In3Bi3Te2Se4 [P1]
functional: optB88-vdW
remark: doubtful: it includes the strain energy of another functional's geometry
energy of formation: -0.32 eV per atom